Computed values

The B-C pair (interstitial B and interstitial C) in Mo [Im-3m] (108-site supercell) was studied in RPBE on rescaled r²SCAN geometries (remark: not checked against measurements; the interaction reaches far, so further shells and periodic images may matter), where its binding energy (of the most stable configuration found, positive if they attract) equals 0.370 eV. The Al-S pair (Al on Ru's site and S on Ru's site) in Ru [P63/mmc] (96-site supercell, 3.02 Å apart, on lattice sites 2.65 Å apart, sharing 2 host neighbours) was studied in r²SCAN (remark: this method missed its lab check on indium's pairs in Cu and Ag; the interaction reaches far, so further shells and periodic images may matter), where its binding energy (positive if they attract) equals 0.297 eV. Within RPBE on rescaled r²SCAN geometries, the O-O pair (O off-centre on a vacant Ni site) in NiSi [Pnma] (MnP type structure, 96-site supercell, 2.24 Å apart, on lattice sites 3.85 Å apart, sharing 2 host neighbours, each O beside 3 Si) (remark: not checked against measurements; may include binding to the vacancy beside O) is found to have a binding energy (positive if they attract) of 0.457 eV. one Sr atom on a free-standing octahedral (1T) HfS₂ monolayer missing one S atom from its upper face was studied in HSE06+rVV10 on r²SCAN+rVV10 geometries (remark: the same calculation in r2SCAN+rVV10 missed its lab check), where its binding energy (at its deepest site, against the free atom, positive if bound) equals 3.41 eV and its energy relative to an adatom on the pristine sheet (at its deepest site) equals -0.09 eV. The substitutional-interstitial Mn-C pair (Mn on the Co site) in cobalt [Fm-3m, no. 225] (108 sites, d = 1.95 Å, 4 shared host neighbours, C 5-fold coordinated by Co, antiparallel magnetic moments) was studied in RPBE on rescaled r²SCAN geometries (remark: not checked against measurements), where its binding energy (positive if they attract) equals 0.113 eV. one S atom on free-standing graphene with a six-carbon vacancy (one hexagon) functionalized with 6 F atoms, one per rim carbon was studied in rev-vdW-DF2 on r²SCAN+rVV10 geometries (remark: barely checked against measurements), where its binding energy (at its deepest site, against the free atom, positive if bound) equals 1.45 eV and its energy relative to an adatom on the pristine sheet (at its deepest site) equals -0.61 eV. single V atom on unsupported graphene with a six-carbon hole (one ring) functionalized with F, one per rim atom on all 6 rim atoms was studied in r²SCAN+rVV10 (remark: this method missed its lab check; a lower state that displaces an atom of the sheet isn't counted), where its binding energy (at its deepest site, against the free atom, positive if bound) equals 1.93 eV, its energy relative to bulk V (at its deepest site) equals 2.98 eV and its energy relative to an adatom on the pristine sheet (at its deepest site) equals -0.85 eV. Within r²SCAN+rVV10, one N atom on free-standing graphene with a trivacancy (remark: barely checked against measurements) is found to have a binding energy (at its deepest site, against the free atom, positive if bound) of 8.30 eV, an energy relative to ½ N2 (at its deepest site) of -3.52 eV and an energy relative to an adatom on the pristine sheet (at its deepest site) of -7.84 eV. Within r²SCAN+rVV10, one Ca atom on free-standing monolayer 1H-WSe2 with two neighbouring Se vacancies in the upper face (remark: this method missed its lab check) is found to have a binding energy (at its deepest site, against the free atom, positive if bound) of 3.53 eV, an energy relative to the free atom (at the transition state for passing through) of 1.57 eV, an energy relative to bulk Ca (at its deepest site) of -1.30 eV, an energy relative to bulk Ca (at the transition state for passing through) of 3.80 eV, an energy relative to an adatom on the pristine sheet (at its deepest site) of -2.56 eV and an energy relative to an adatom on the pristine sheet (at the transition state for passing through) of 2.54 eV. one Ga atom on free-standing monolayer 1H-TaS2 with O in place of one S of the upper face was studied in rev-vdW-DF2 (remark: the same calculation in r2SCAN+rVV10 missed its lab check), where its binding energy (at its deepest site, against the free atom, positive if bound) equals 3.28 eV, its energy relative to the free atom (at the transition state for passing through) equals 1.14 eV, its energy relative to bulk Ga (at its deepest site) equals -0.62 eV, its energy relative to bulk Ga (at the transition state for passing through) equals 3.81 eV, its energy relative to an adatom on the pristine sheet (at its deepest site) equals -0.04 eV and its energy relative to an adatom on the pristine sheet (at the transition state for passing through) equals 4.38 eV. Within PBEsol on rescaled r²SCAN geometries, the C-O pair (C off-centre on a vacant Ni site and O off-centre on a vacant Ni site) in NiAl [Pm-3m] (CsCl type structure, 108-site supercell, 5.20 Å apart, on lattice sites 4.96 Å apart, sharing no host neighbours, C beside 1 Ni and 4 Al, O beside 4 Al and 1 Ni) (remark: not checked against measurements; the lone C has another site of nearly the same energy; may include binding to the vacancies beside the guests) is found to have a binding energy (positive if they attract) of 0.074 eV. The substitutional Cu-Cu pair on Ru sites in cubic RuAl [Pm3̄m] (structure type: CsCl, supercell: 108 sites, pair distance: 4.21 Å, site-to-site distance: 4.22 Å, shared host neighbors: 4) was studied in RPBE on rescaled r²SCAN geometries (remark: not checked against measurements), where its binding energy (positive if they attract) equals -0.015 eV. Within RPBE on r²SCAN+rVV10 geometries, single Nb atom on freestanding 1H-phase WSe₂ monolayer with both Se atoms removed from each of two neighbouring columns (remark: the same calculation in r2SCAN+rVV10 missed its lab check) is found to have a binding energy (at its deepest site, against the free atom, positive if bound) of 5.36 eV, an energy relative to the free atom (at the transition state for passing through) of -3.95 eV, an energy relative to an adatom on the pristine sheet (at its deepest site) of -4.13 eV and an energy relative to an adatom on the pristine sheet (at the transition state for passing through) of -2.72 eV. Within RPBE on r²SCAN+rVV10 geometries, one Sr atom on suspended single-layer 1T-PtSe₂ with a closest-spaced pair of V_Se, one per face (remark: the same calculation in r2SCAN+rVV10 missed its lab check) is found to have a binding energy (at its deepest site, against the free atom, positive if bound) of 3.81 eV, an energy relative to the free atom (at the transition state for passing through) of -2.14 eV, an energy relative to an adatom on the pristine sheet (at its deepest site) of -2.10 eV and an energy relative to an adatom on the pristine sheet (at the transition state for passing through) of -0.43 eV. Within RPBE on r²SCAN+rVV10 geometries, one Re atom on a free-standing 1H-WSe₂ sheet missing one complete WSe_6 trigonal prism (remark: the same calculation in r2SCAN+rVV10 missed its lab check; the empty opening is metastable) is found to have a binding energy (at its deepest site, against the free atom, positive if bound) of 7.17 eV and an energy relative to an adatom on the pristine sheet (at its deepest site) of -7.10 eV. The substitutional Co-Mn pair (both on Cu sites) in cubic Cu [Fm3̄m] (108-atom host supercell) was studied in PBEsol on rescaled r²SCAN geometries (remark: the same calculation in r2SCAN missed its lab check on indium's pairs in Cu and Ag), where its binding energy (of the most stable configuration found, positive if they attract) equals 0.189 eV. Within rev-vdW-DF2 on r²SCAN+rVV10 geometries, one Br atom on free-standing pristine monolayer 1H-MoS2 (remark: barely checked against measurements) is found to have a binding energy (at its deepest site, against the free atom, positive if bound) of 0.83 eV and an energy relative to ½ Br2 (at its deepest site) of 0.41 eV. one Br atom on free-standing monolayer h-BN with a single B vacancy whose 3 rim atoms are replaced by O was studied in RPBE-D3(0) on r²SCAN+rVV10 geometries (remark: barely checked against measurements), where its binding energy (at its deepest site, against the free atom, positive if bound) equals 0.46 eV, its energy relative to ½ Br2 (at its deepest site) equals 0.65 eV and its energy relative to an adatom on the pristine sheet (at its deepest site) equals 0.02 eV. Within HSE06+rVV10 on r²SCAN+rVV10 geometries, single Zr atom on freestanding monolayer 1H-WS₂ with an O_S substitutional defect in the upper face (remark: the same calculation in r2SCAN+rVV10 missed its lab check; a lower state that displaces an atom of the sheet isn't counted) is found to have a binding energy (at its deepest site, against the free atom, positive if bound) of 3.67 eV and an energy relative to an adatom on the pristine sheet (at its deepest site) of -1.33 eV. Within HSE06+rVV10 on r²SCAN+rVV10 geometries, Ti single atom on pristine 1H-phase MoTe₂ monolayer, free-standing (remark: the same calculation in r2SCAN+rVV10 missed its lab check; at its deepest site the atom has taken the place of one Mo, which it pushed off) is found to have a binding energy (at its deepest site, against the free atom, positive if bound) of 4.58 eV. Within rev-vdW-DF2 on r²SCAN+rVV10 geometries, Li on free-standing pristine 1L 1H-WSe₂ under +2% biaxial strain (tensile) (remark: the same calculation in r2SCAN+rVV10 missed its lab check) is found to have a binding energy (at its deepest site, against the free atom, positive if bound) of 1.32 eV and an energy relative to the free atom (at the transition state for passing through) of 1.47 eV. single Zr atom on freestanding pristine monolayer 1T-PtS₂ was studied in RPBE on r²SCAN+rVV10 geometries (remark: the same calculation in r2SCAN+rVV10 missed its lab check; at its deepest site the atom has taken the place of one Pt, which it pushed off), where its binding energy (at its deepest site, against the free atom, positive if bound) equals 7.15 eV. The Mn-Mn pair (Mn on Cu's site) in CuAl2 [I4/mcm] (θ phase structure, 96-site supercell, 2.33 Å apart, on lattice sites 2.40 Å apart, sharing 4 host neighbours, antiparallel moments) was studied in PBEsol on rescaled r²SCAN geometries (remark: not checked against measurements; the functionals find different magnetic states), where its binding energy (positive if they attract) equals 0.371 eV. Within RPBE-D3(0) on r²SCAN+rVV10 geometries, B/1H-WS₂ (one B atom, pristine free-standing monolayer) (remark: barely checked against measurements; a lower state that displaces an atom of the sheet isn't counted) is found to have a binding energy (at its deepest site, against the free atom, positive if bound) of 2.03 eV. Within HSE06+rVV10 on r²SCAN+rVV10 geometries, one V atom on free-standing monolayer 1T-ZrS2 with two S vacancies, one in each face and as close as they can be (remark: the same calculation in r2SCAN+rVV10 missed its lab check; includes a lasting relaxation of the sheet; the empty opening is metastable) is found to have a binding energy (at its deepest site, against the free atom, positive if bound) of 3.60 eV, an energy relative to the free atom (at the transition state for passing through) of -2.45 eV, an energy relative to an adatom on the pristine sheet (at its deepest site) of -0.22 eV and an energy relative to an adatom on the pristine sheet (at the transition state for passing through) of 0.93 eV. one C atom on free-standing graphene with a six-atom hole (one ring) whose 6 rim atoms each carry one H was studied in RPBE-D3(0) on r²SCAN+rVV10 geometries (remark: barely checked against measurements; a lower site may be missing; a lower state that displaces an atom of the sheet isn't counted), where its binding energy (at its deepest site, against the free atom, positive if bound) equals 3.93 eV and its energy relative to an adatom on the pristine sheet (at its deepest site) equals -2.80 eV. Within HSE06+rVV10 on r²SCAN+rVV10 geometries, Ta on free-standing pristine 1L 1H-WSe₂ under +2% biaxial strain (tensile) (remark: the same calculation in r2SCAN+rVV10 missed its lab check) is found to have a binding energy (at its deepest site, against the free atom, positive if bound) of 5.31 eV. one Cl atom on free-standing graphene with a divacancy was studied in r²SCAN+rVV10 (remark: barely checked against measurements), where its binding energy (at its deepest site, against the free atom, positive if bound) equals 1.40 eV, its energy relative to ½ Cl2 (at its deepest site) equals -0.11 eV and its energy relative to an adatom on the pristine sheet (at its deepest site) equals -0.52 eV. Within rev-vdW-DF2 on r²SCAN+rVV10 geometries, one Si atom on free-standing graphene with a four-atom hole (one C and its three neighbours) (remark: barely checked against measurements) is found to have a binding energy (at its deepest site, against the free atom, positive if bound) of 3.95 eV and an energy relative to an adatom on the pristine sheet (at its deepest site) of -3.27 eV. one Pb atom on free-standing monolayer 1T-ZrS2 with one S vacancy in the upper face was studied in RPBE on r²SCAN+rVV10 geometries (remark: the same calculation in r2SCAN+rVV10 missed its lab check), where its binding energy (at its deepest site, against the free atom, positive if bound) equals 2.32 eV, its energy relative to the free atom (at the transition state for passing through) equals 1.25 eV, its energy relative to an adatom on the pristine sheet (at its deepest site) equals -0.33 eV and its energy relative to an adatom on the pristine sheet (at the transition state for passing through) equals 3.24 eV. one Cd atom on a free-standing octahedral (1T) HfS₂ monolayer missing one S atom from its upper face was studied in HSE06+rVV10 on r²SCAN+rVV10 geometries (remark: the same calculation in r2SCAN+rVV10 missed its lab check), where its binding energy (at its deepest site, against the free atom, positive if bound) equals 1.25 eV, its energy relative to the free atom (at the transition state for passing through) equals 2.45 eV, its energy relative to an adatom on the pristine sheet (at its deepest site) equals -1.03 eV and its energy relative to an adatom on the pristine sheet (at the transition state for passing through) equals 2.67 eV. Within r²SCAN+rVV10, H/1H-WS₂ (one H atom, pristine free-standing monolayer) (remark: barely checked against measurements) is found to have a binding energy (at its deepest site, against the free atom, positive if bound) of 0.46 eV and an energy relative to ½ H2 (at its deepest site) of 1.87 eV.